According to PBEsol, BiCo2Nb6Sb in Pm has a bulk modulus of 156 GPa.
According to PET-OMat-S (machine-learned potential), Ga2CoTi6 in P-62m has a bulk modulus of 119 GPa.
At the PBEsol level, Sn3In5Au4 in R3m shows a bulk modulus of 74 GPa.
At the PET-OMat-S (machine-learned potential) level, HfTiV2O8 in Pm shows a bulk modulus of 82 GPa.
According to PET-OMat-S (machine-learned potential), PtNiSi2 in Pmn21 has a bulk modulus of 169 GPa.
According to r²SCAN, Al3PtW2 in R-3m has a bulk modulus of 210 GPa.
At the PBEsol level, Ni5CoRh4 in C2/m shows a bulk modulus of 242 GPa.
At the PET-MAD-S 1.6+D3(BJ) (machine-learned potential) level, Zn2Mg4S4TeSe in Cm shows a bulk modulus of 59 GPa.
At the PBEsol level, FrLiZnPo2 in I-4m2 shows a bulk modulus of 21 GPa.
At the HSE06 level, CuRbH2 in Fd-3m shows a bulk modulus of 38 GPa.
According to PET-OMAD-S (machine-learned potential), MoZrTi2C4 in R3m has a bulk modulus of 254 GPa.
According to PBEsol, Sc3S2 in R-3m has a bulk modulus of 89 GPa.
At the PBEsol level, AlRh5Mg2B2 in P4/mbm shows a bulk modulus of 198 GPa.
According to PBEsol, Nb11Hf in Cmmm has a bulk modulus of 171 GPa.
According to PBEsol, Cs3F2Cl in P-3m1 has a bulk modulus of 21 GPa.
At the PBEsol level, LaLuO2 in R-3m shows a bulk modulus of 138 GPa.
At the PBEsol level, rock salt KCl in Fm-3m shows a bulk modulus of 19 GPa. Experimentally, it has a bulk modulus of 17.5 GPa (rocksalt, 298 K, isothermal, from compiled compressibilities).
According to PBEsol, Ge5Si2C9 in Pm has a bulk modulus of 123 GPa.
According to MACE-MPA-0+D3(BJ) (machine-learned potential), VMgI4 in P2/m has a bulk modulus of 23 GPa.
At the MACE-MPA-0 (machine-learned potential) level, CuAsO2 in C2 shows a bulk modulus of 59 GPa.
At the vdW-DF3-opt1 level, S in P3221 shows a bulk modulus of 19 GPa. Experiment gives S (Fddd) a bulk modulus of 7.8 GPa (298 K).
At the PBEsol level, CoMoTiHf in F-43m shows a bulk modulus of 180 GPa.
At the SevenNet-l3i5 (machine-learned potential) level, NiZrSi in P63mc (remark: doubtful: it relaxed to a cell whose proportions differ from the given one's by over 8%) shows a bulk modulus of 143 GPa.
At the r²SCAN level, Pd3CrTi4 in P4/mmm shows a bulk modulus of 166 GPa.
At the PBEsol level, RhCa2F8 in C2/m shows a bulk modulus of 68 GPa.
According to HSE06, Cs2KInBr4 in I4/mmm has a bulk modulus of 13 GPa.
At the PET-OMat-S (machine-learned potential) level, Ni4ZrHf3Ge4 in Pm shows a bulk modulus of 152 GPa.
At the PET-OMat-S (machine-learned potential) level, Zn4Au3Rh2 in P-3m1 shows a bulk modulus of 137 GPa.
At the PET-OMat-S (machine-learned potential) level, Pb8AuAg3Ca4 in I-42m shows a bulk modulus of 39 GPa.
At the EAM (force field) level, Al2Au3NiZr2 in P3m1 shows a bulk modulus of 101 GPa.
At the SevenNet-0+D3(BJ) (machine-learned potential) level, Cu4Ge2SeS5 in P1 shows a bulk modulus of 77 GPa.
At the MACE-MPA-0 (machine-learned potential) level, AlRu2LaO6 in Pmn21 shows a bulk modulus of 184 GPa.